Computed values

Within r²SCAN, Hf4AlC2N (P63/mmc) is found to have a reflectance (450 nm) of 48 %, a reflectance (550 nm) of 48 %, a reflectance (633 nm) of 48 % and a reflectance (650 nm) of 48 %.
Within r²SCAN, Ta2B (I4/mcm) is found to have a reflectance (450 nm) of 52 %, a reflectance (550 nm) of 50 %, a reflectance (633 nm) of 53 % and a reflectance (650 nm) of 54 %.
MnNi5Ge (P4/mmm) was studied in r²SCAN, where its reflectance (450 nm) equals 59 %, its reflectance (550 nm) equals 64 %, its reflectance (633 nm) equals 61 % and its reflectance (650 nm) equals 61 %.
CuAu7Ga2Sb2 (I4/mmm) was studied in r²SCAN, where its reflectance (450 nm) equals 68 %, its reflectance (550 nm) equals 78 %, its reflectance (633 nm) equals 80 % and its reflectance (650 nm) equals 79 %.
Ca4Ga3Sn (Pmm2) was studied in r²SCAN, where its reflectance (450 nm) equals 40 %, its reflectance (550 nm) equals 48 %, its reflectance (633 nm) equals 47 % and its reflectance (650 nm) equals 45 %.
Within r²SCAN, ZrAgZn (P63/mmc) is found to have a reflectance (450 nm) of 62 %, a reflectance (550 nm) of 65 %, a reflectance (633 nm) of 68 % and a reflectance (650 nm) of 67 %.
Fe3Zn (Cmmm) was studied in r²SCAN, where its reflectance (450 nm) equals 52 %, its reflectance (550 nm) equals 59 %, its reflectance (633 nm) equals 61 % and its reflectance (650 nm) equals 61 %.
Ti3WCo2 (P4/mmm) was studied in r²SCAN, where its reflectance (450 nm) equals 54 %, its reflectance (550 nm) equals 53 %, its reflectance (633 nm) equals 52 % and its reflectance (650 nm) equals 52 %.
Within r²SCAN, Ba3Ag2Sn2 (C2/m) is found to have a reflectance (450 nm) of 38 %, a reflectance (550 nm) of 48 %, a reflectance (633 nm) of 46 % and a reflectance (650 nm) of 45 %.
BaCuAl (Pnma) was studied in r²SCAN, where its reflectance (450 nm) equals 53 %, its reflectance (550 nm) equals 51 %, its reflectance (633 nm) equals 54 % and its reflectance (650 nm) equals 55 %.
Within r²SCAN, Nb2CuGa (P4/mmm) is found to have a reflectance (450 nm) of 54 %, a reflectance (550 nm) of 50 %, a reflectance (633 nm) of 53 % and a reflectance (650 nm) of 53 %.
TaNbMo (I4mm) was studied in r²SCAN, where its reflectance (450 nm) equals 56 %, its reflectance (550 nm) equals 55 %, its reflectance (633 nm) equals 58 % and its reflectance (650 nm) equals 58 %.
La5P4Te (Immm) was studied in r²SCAN+rVV10, where its reflectance (450 nm) equals 30 %, its reflectance (550 nm) equals 32 %, its reflectance (633 nm) equals 32 % and its reflectance (650 nm) equals 32 %.
Within r²SCAN, HfZrRh (I4mm) is found to have a reflectance (450 nm) of 53 %, a reflectance (550 nm) of 59 %, a reflectance (633 nm) of 57 % and a reflectance (650 nm) of 56 %.
Y2RuRh (Fm-3m) was studied in r²SCAN, where its reflectance (450 nm) equals 35 %, its reflectance (550 nm) equals 39 %, its reflectance (633 nm) equals 53 % and its reflectance (650 nm) equals 56 %.
Within r²SCAN, SrMgRuGa2 (P4/mmm) is found to have a reflectance (450 nm) of 42 %, a reflectance (550 nm) of 39 %, a reflectance (633 nm) of 39 % and a reflectance (650 nm) of 39 %.
TaNiP (Pnma) was studied in r²SCAN, where its reflectance (450 nm) equals 45 %, its reflectance (550 nm) equals 48 %, its reflectance (633 nm) equals 49 % and its reflectance (650 nm) equals 50 %.
V4W2Al3 (P-1) was studied in r²SCAN, where its reflectance (450 nm) equals 53 %, its reflectance (550 nm) equals 54 %, its reflectance (633 nm) equals 55 % and its reflectance (650 nm) equals 55 %.
Cu3MgNi4O12 (Im-3) was studied in r²SCAN+U, where its reflectance (450 nm) equals 35 %, its reflectance (550 nm) equals 29 %, its reflectance (633 nm) equals 34 % and its reflectance (650 nm) equals 35 %.
PtAu6In (Amm2) was studied in r²SCAN, where its reflectance (450 nm) equals 53 %, its reflectance (550 nm) equals 63 %, its reflectance (633 nm) equals 71 % and its reflectance (650 nm) equals 72 %.
Sr6Sb3O2 (I4/mmm) was studied in r²SCAN+rVV10, where its reflectance (450 nm) equals 23 %, its reflectance (550 nm) equals 19 %, its reflectance (633 nm) equals 16 % and its reflectance (650 nm) equals 16 %.
Sc2Zn3In3 (Pmmm) was studied in r²SCAN, where its reflectance (450 nm) equals 59 %, its reflectance (550 nm) equals 64 %, its reflectance (633 nm) equals 61 % and its reflectance (650 nm) equals 60 %.
ScCuAuZn (F-43m) was studied in r²SCAN, where its reflectance (450 nm) equals 34 %, its reflectance (550 nm) equals 49 %, its reflectance (633 nm) equals 73 % and its reflectance (650 nm) equals 75 %.
Ni7AlAs2 (I4/mmm) was studied in r²SCAN, where its reflectance (450 nm) equals 50 %, its reflectance (550 nm) equals 62 %, its reflectance (633 nm) equals 65 % and its reflectance (650 nm) equals 65 %.